Sr5O3 (strontium oxide) in Cmcm by DFT (r2SCAN) → net magnetization 0.01 μ_B/atom
RuIrTaSe6 (ruthenium iridium tantalum selenide) in Pmn21 by r²SCAN+rVV10 (remark: the magnetic order is undecided) → net magnetization 0.04 μ_B/atom
Cr6TcOs in Pm-3 by DFT (r2SCAN) → net magnetization 0.00 μ_B/atom
W2O5I2 in C2/c by r²SCANh → net magnetization 0.00 μ_B/atom
Cr5CoGa2 in P4/mmm by DFT (r2SCAN) → net magnetization 0.35 μ_B/atom
Mn3PtAs2 (manganese platinum arsenide) in I-42d by DFT (r2SCAN) → net magnetization 0.83 μ_B/atom
Ca3O2 (calcium oxide) in P4/nmm by DFT (r2SCAN) → net magnetization 0.00 μ_B/atom
Ti2TcO6 in Imm2 by DFT (r2SCAN) → net magnetization 0.00 μ_B/atom
Li4BaAl2P4 in Immm by DFT (r2SCAN) → net magnetization 0.00 μ_B/atom
Ti2Zn3Si (titanium zinc silicide) in Fmmm by DFT (PBEsol) → net magnetization 0.00 μ_B/atom
Nb6Mn6BeSi4B in P-62m by DFT (r2SCAN) → net magnetization 0.00 μ_B/atom
WRu40Si39 (tungsten ruthenium silicide) in I4/m by DFT (r2SCAN) → net magnetization 0.00 μ_B/atom
Na6Li2Co5MnW6O28 in Cm by hybrid DFT (HSE06) (remark: the magnetic order is undecided) → net magnetization 0.04 μ_B/atom
Co-Ni compound Co5Ni in P-62m by DFT (r2SCAN) → net magnetization 1.58 μ_B/atom
W2Si in Fddd by DFT (r2SCAN) → net magnetization 0.00 μ_B/atom
Li-Mn-Al compound LiMn2Al in F-43m by DFT (r2SCAN) → net magnetization 0.03 μ_B/atom
Au2GeMoO6 in C2 by DFT (r2SCAN) → net magnetization 0.00 μ_B/atom
mackinawite (FeS) in P4/nmm by DFT (r2SCAN) → net magnetization 0.00 μ_B/atom
Sr4ON2 in P2/m by DFT (r2SCAN) → net magnetization 0.00 μ_B/atom
SrZr2NbN5 (strontium zirconium niobium nitride) in Cmcm by DFT (r2SCAN) → net magnetization 0.00 μ_B/atom
V-Fe-Co compound V3FeCo4 in Im-3m by r²SCAN+rVV10 → net magnetization 1.32 μ_B/atom
Ti-Mn-Ir compound Ti2MnIr in Pm by DFT (r2SCAN) → net magnetization 0.58 μ_B/atom
aluminium phosphate in P32 by DFT (r2SCAN) → net magnetization 0.00 μ_B/atom
TiInC (titanium indium carbide) in C2/m by DFT (r2SCAN) → net magnetization 0.00 μ_B/atom